Simulation summary

* amorphous indium gallium zinc oxide with an atomic ratio of In:Ga:Zn = 2:1:1, In atom (bonded to 5 O and 1 H; to 6 O without the defect; 1.98 Å from the defect) at an O vacancy holding one H (charge -1; as H on metal; the missing O was bonded to 2 In and 2 Zn; nearest metals Zn at 1.5 Å, In at 2.1 Å, In at 2.2 Å, Zn at 2.4 Å and In at 3.4 Å): LAK on r²SCAN geometries (remark: such values missed their lab check, which had only other elements; a learned potential made the glass; it may ionize in a larger cell; metals trap two of the electrons, and in HSE06 such forms are almost never as stable as charge +1) quadrupole coupling C_Q of ¹¹⁵In -125 MHz
* non-crystalline In2O3, In atom (bonded to 6 O; 3.70 Å from the defect) at an O vacancy holding one H (charge +1; as H on metal; the missing O was bonded to 4 In; nearest metals In at 1.8 Å, In at 2.6 Å, In at 2.6 Å, In at 3.6 Å and In at 3.6 Å): HSE06 on r²SCAN geometries (remark: such values missed their lab check, which had only other elements; a learned potential made the glass; includes a lasting rearrangement of the glass) quadrupole coupling C_Q of ¹¹⁵In 251 MHz
* amorphous indium gallium zinc oxide with an atomic ratio of In:Ga:Zn = 5:1:3, In atom (bonded to 6 O at 2.11 to 2.33 Å), quenched structure 4, no defects: HSE06 on r²SCAN geometries (remark: such values missed their lab check, which had only other elements; a learned potential made the glass) quadrupole coupling C_Q of ¹¹⁵In 231 MHz
* InGaZnO4 (amorphous, low density, 4.75 g/cm³), In atom (bonded to 6 O; to 5 O without the defect; 2.57 Å from the defect) at interstitial H (charge +1; as a hydroxyl; nearest metals In at 2.6 Å, In at 2.6 Å, Ga at 2.8 Å, Zn at 3.4 Å and In at 3.5 Å): r2SCAN (remark: such values missed their lab check, which had only other elements; a learned potential made the glass) quadrupole coupling C_Q of ¹¹⁵In 146 MHz, field-gradient asymmetry η 0.15
* amorphous ternary oxide containing indium and zinc in a mole ratio of 1 to 1, In atom (bonded to 5 O and 1 H; to 6 O without the defect; 2.15 Å from the defect) at an O vacancy holding two H (charge +2; as one H on metal and a hydroxyl; the missing O was bonded to 3 In and 1 Zn; nearest metals Zn at 1.9 Å, In at 2.2 Å, In at 2.2 Å, In at 2.7 Å and Zn at 3.3 Å): r2SCAN (remark: such values missed their lab check, which had only other elements; a learned potential made the glass; the structure isn't a minimum in HSE06) quadrupole coupling C_Q of ¹¹⁵In -137 MHz, field-gradient asymmetry η 0.89
* amorphous In-Zn oxide (In:Zn = 1:2), In atom (bonded to 5 O; 3.86 Å from the defect) at an O vacancy (charge 0; the missing O was bonded to 2 In and 2 Zn; nearest metals In at 2.0 Å, Zn at 2.0 Å, Zn at 2.1 Å, In at 2.4 Å and Zn at 3.4 Å): r2SCAN (remark: such values missed their lab check, which had only other elements; a learned potential made the glass; it may ionize in a larger cell) quadrupole coupling C_Q of ¹¹⁵In 102 MHz, field-gradient asymmetry η 0.21
* amorphous indium gallium zinc oxide with an atomic ratio of In:Ga:Zn = 1:3:6, In atom (bonded to 5 O; 3.77 Å from the defect) at interstitial H (charge -1; as H on metal; nearest metals Zn at 1.7 Å, Zn at 1.7 Å, Ga at 2.6 Å, Zn at 2.7 Å and Ga at 3.0 Å): LAK on r²SCAN geometries (remark: such values missed their lab check, which had only other elements; a learned potential made the glass; usually not the lowest form at this charge) quadrupole coupling C_Q of ¹¹⁵In 261 MHz
* amorphous indium gallium zinc oxide with an atomic ratio of In:Ga:Zn = 1:3:2, In atom (bonded to 6 O; to 5 O without the defect; 2.71 Å from the defect) at interstitial H (charge +1; as a hydroxyl; nearest metals Zn at 2.4 Å, Zn at 2.5 Å, In at 2.6 Å, Ga at 2.6 Å and In at 2.7 Å): r2SCAN (remark: such values missed their lab check, which had only other elements; a learned potential made the glass) quadrupole coupling C_Q of ¹¹⁵In -305 MHz, field-gradient asymmetry η 0.86
* amorphous indium gallium zinc oxide with an atomic ratio of In:Ga:Zn = 4:1:1, In atom (bonded to 4 O; 3.48 Å from the defect) at interstitial H (charge +1; as a hydroxyl; nearest metals Ga at 2.5 Å, In at 2.5 Å, In at 2.5 Å, Zn at 2.7 Å and In at 3.3 Å): LAK on r²SCAN geometries (remark: such values missed their lab check, which had only other elements; a learned potential made the glass; the sign means little, as η is near 1) quadrupole coupling C_Q of ¹¹⁵In -143 MHz
* amorphous indium gallium zinc oxide with an atomic ratio of In:Ga:Zn = 2:2:1, In atom (bonded to 5 O at 2.04 to 2.28 Å), quenched structure 2, no defects: HSE06 on r²SCAN geometries (remark: such values missed their lab check, which had only other elements; a learned potential made the glass) quadrupole coupling C_Q of ¹¹⁵In -169 MHz
* amorphous ternary oxide containing indium and gallium in a mole ratio of 2 to 1, In atom (with a share of the trapped electrons; neighbours O at 2.05, 2.09, 2.15 and 2.23 Å; nearest metal In at 2.91 Å; 2.16 Å from the defect) at an O vacancy holding one H (charge -1; as H on metal; the missing O was bonded to 3 In and 1 Ga; nearest metals In at 1.7 Å, Ga at 2.2 Å, In at 2.2 Å, Ga at 2.5 Å and Ga at 3.5 Å): r2SCAN (remark: such values missed their lab check, which had only other elements; a learned potential made the glass; metals trap two of the electrons, and in HSE06 such forms are almost never as stable as charge +1; the sign means little, as η is near 1) quadrupole coupling C_Q of ¹¹⁵In 139 MHz, field-gradient asymmetry η 0.87
* amorphous ternary oxide containing indium and gallium in a mole ratio of 1 to 1, In atom (neighbours O at 2.00, 2.05, 2.07 and 2.11 Å; nearest metal In at 3.16 Å; 2.55 Å from the defect) at interstitial H (charge +1; as a hydroxyl; nearest metals In at 2.6 Å, In at 2.7 Å, Ga at 2.8 Å, In at 2.8 Å and Ga at 2.9 Å): r2SCAN (remark: such values missed their lab check, which had only other elements; a learned potential made the glass) quadrupole coupling C_Q of ¹¹⁵In 302 MHz, field-gradient asymmetry η 0.45
* amorphous In-Zn oxide (In:Zn = 1:3), In atom (bonded to 5 O; to 6 O without the defect; 3.61 Å from the defect) at an O vacancy holding one H (charge -1; as H on metal; the missing O was bonded to 1 In and 3 Zn; nearest metals Zn at 1.5 Å, Zn at 2.0 Å, Zn at 2.1 Å, In at 2.1 Å and In at 3.5 Å): r2SCAN (remark: such values missed their lab check, which had only other elements; a learned potential made the glass; it may ionize in a larger cell; metals trap two of the electrons, and in HSE06 such forms are almost never as stable as charge +1) quadrupole coupling C_Q of ¹¹⁵In 285 MHz, field-gradient asymmetry η 0.41
* amorphous indium gallium zinc oxide with an atomic ratio of In:Ga:Zn = 4:2:3, In atom (bonded to 5 O; 3.16 Å from the defect) at an O vacancy (charge 0; the missing O was bonded to 1 In, 1 Ga and 1 Zn; nearest metals Ga at 1.5 Å, Zn at 1.6 Å, In at 2.1 Å, In at 3.2 Å and In at 3.4 Å): r2SCAN (remark: such values missed their lab check, which had only other elements; a learned potential made the glass; the sign means little, as η is near 1) quadrupole coupling C_Q of ¹¹⁵In 203 MHz, field-gradient asymmetry η 0.95
* amorphous indium gallium zinc oxide with an atomic ratio of In:Ga:Zn = 3:1:2, In atom (bonded to 5 O at 2.08 to 2.19 Å), quenched structure 1, no defects: r²SCAN with semicore states (remark: such values missed their lab check, which had only other elements; a learned potential made the glass) quadrupole coupling C_Q of ¹¹⁵In 318 MHz
* amorphous indium gallium zinc oxide with an atomic ratio of In:Ga:Zn = 2:1:2, In atom (bonded to 5 O; 2.86 Å from the defect) at interstitial H (charge -1; as a hydroxyl; nearest metals In at 2.6 Å, Zn at 2.7 Å, In at 2.7 Å, In at 2.7 Å and In at 2.8 Å): r2SCAN (remark: such values missed their lab check, which had only other elements; a learned potential made the glass; it may ionize in a larger cell; metals trap two of the electrons, and in HSE06 such forms are almost never as stable as charge +1; includes a lasting rearrangement of the glass) quadrupole coupling C_Q of ¹¹⁵In 303 MHz, field-gradient asymmetry η 0.21
* amorphous ternary oxide containing indium and gallium in a mole ratio of 3 to 1, In atom (with a share of the trapped electrons; neighbours O at 2.05, 2.12 and 2.13 Å; nearest metal In at 2.84 Å; 2.87 Å from the defect) at interstitial H (charge -1; as a hydroxyl; nearest metals In at 2.6 Å, In at 2.7 Å, In at 2.8 Å, In at 2.9 Å and In at 3.1 Å): HSE06 on r²SCAN geometries (remark: such values missed their lab check, which had only other elements; a learned potential made the glass; it may ionize in a larger cell; metals trap two of the electrons, and in HSE06 such forms are almost never as stable as charge +1; the sign means little, as η is near 1) quadrupole coupling C_Q of ¹¹⁵In 200 MHz, field-gradient asymmetry η 0.95
* amorphous indium gallium zinc oxide with an atomic ratio of In:Ga:Zn = 1:1:4, In atom (bonded to 5 O; 2.65 Å from the defect) at interstitial H (charge +1; as a hydroxyl; nearest metals Zn at 2.3 Å, Zn at 2.4 Å, Zn at 2.5 Å, Zn at 2.6 Å and In at 2.7 Å): LAK on r²SCAN geometries (remark: such values missed their lab check, which had only other elements; a learned potential made the glass) quadrupole coupling C_Q of ¹¹⁵In 301 MHz
* amorphous In-Ga-Zn oxide (In:Ga:Zn = 10:1:1), In atom (bonded to 5 O at 2.04 to 2.23 Å), defect-free, quenched sample 4: r²SCAN with semicore states (remark: such values missed their lab check, which had only other elements; a learned potential made the glass) quadrupole coupling C_Q of ¹¹⁵In 314 MHz
* amorphous ternary oxide containing indium and zinc in a mole ratio of 5 to 1, In atom (bonded to 6 O at 2.09 to 2.42 Å), quenched structure 1, no defects: LAK on r²SCAN geometries (remark: such values missed their lab check, which had only other elements; a learned potential made the glass; the sign means little, as η is near 1) quadrupole coupling C_Q of ¹¹⁵In 111 MHz
* amorphous ternary oxide containing indium and zinc in a mole ratio of 2 to 1, In atom (bonded to 5 O; 3.86 Å from the defect) at interstitial H (charge +1; as a hydroxyl; nearest metals In at 2.6 Å, Zn at 2.6 Å, In at 2.7 Å, In at 3.1 Å and In at 3.2 Å): LAK on r²SCAN geometries (remark: such values missed their lab check, which had only other elements; a learned potential made the glass; includes a lasting rearrangement of the glass) quadrupole coupling C_Q of ¹¹⁵In 383 MHz
* amorphous indium gallium zinc oxide with an atomic ratio of In:Ga:Zn = 2:3:1, In atom (bonded to 5 O; 3.52 Å from the defect) at an O vacancy holding one H (charge +1; as H on metal; the missing O was bonded to 2 In and 1 Ga; nearest metals Ga at 1.7 Å, In at 2.1 Å, In at 3.3 Å, In at 3.5 Å and Ga at 3.6 Å): LAK on r²SCAN geometries (remark: such values missed their lab check, which had only other elements; a learned potential made the glass) quadrupole coupling C_Q of ¹¹⁵In -236 MHz
* amorphous ternary oxide containing indium and gallium in a mole ratio of 1 to 5, In atom (bonded to 5 O; 3.95 Å from the defect) at an O vacancy holding one H (charge -1; as H on metal; the missing O was bonded to 3 Ga; nearest metals Ga at 2.1 Å, Ga at 2.2 Å, Ga at 2.3 Å, Ga at 3.1 Å and Ga at 3.7 Å): HSE06 on r²SCAN geometries (remark: such values missed their lab check, which had only other elements; a learned potential made the glass; metals trap two of the electrons, and in HSE06 such forms are almost never as stable as charge +1; includes a lasting rearrangement of the glass) quadrupole coupling C_Q of ¹¹⁵In -207 MHz
* amorphous indium gallium zinc oxide with an atomic ratio of In:Ga:Zn = 2:1:3, In atom (bonded to 6 O; 3.89 Å from the defect) at an O vacancy holding two H (charge 0; as two H on metals; the missing O was bonded to 1 In, 1 Ga and 2 Zn; nearest metals Ga at 1.9 Å, Zn at 2.1 Å, Zn at 2.1 Å, In at 2.4 Å and Zn at 3.3 Å): HSE06 on r²SCAN geometries (remark: such values missed their lab check, which had only other elements; a learned potential made the glass) quadrupole coupling C_Q of ¹¹⁵In -283 MHz
* amorphous indium gallium zinc oxide with an atomic ratio of In:Ga:Zn = 1:1:2, In atom (bonded to 5 O; 3.43 Å from the defect) at interstitial H (charge +1; as a hydroxyl; nearest metals Zn at 2.4 Å, Zn at 2.6 Å, Zn at 2.9 Å, In at 2.9 Å and In at 3.4 Å): HSE06 on r²SCAN geometries (remark: such values missed their lab check, which had only other elements; a learned potential made the glass) quadrupole coupling C_Q of ¹¹⁵In 283 MHz